{"formula": "PtTeSe", "sg": "P3m1, no. 156", "xc": "r2SCAN+rVV10", "L*": 81, "CIELAB a* (+ red, − green)": -1, "CIELAB b*": -3, "colour coordinate C* (CIELAB)": 3}
{"formula": "CaMg4", "sg": "Immm", "xc": "r2SCAN", "L*": 92, "CIELAB a* (+ red, − green)": -1, "CIELAB b*": 1, "colour coordinate C* (CIELAB)": 1}